First-principles data

With r²SCAN, we obtain for W on Ga's site with added H near the interface of amorphous HfO2 on amorphous InGaZnO4 (6.1 Å into the amorphous InGaZnO4 from interface 1) (remark: one site in one model; includes a wider rearrangement of the stack; an unsure charge correction; not checked against measurements) a binding energy versus interstitial H 5.8 Å into amorphous InGaZnO4, positive if bound, p-type limit with EF at the a-InGaZnO4 VBM of -0.24 eV, an energy to release H to an interstitial site 5.8 Å into amorphous InGaZnO4, Fermi level at mid-gap of amorphous InGaZnO4 of -0.24 eV and a binding energy relative to interstitial H 5.8 Å into amorphous InGaZnO4, bound positive, Fermi level at the amorphous InGaZnO4 conduction band edge of -0.24 eV.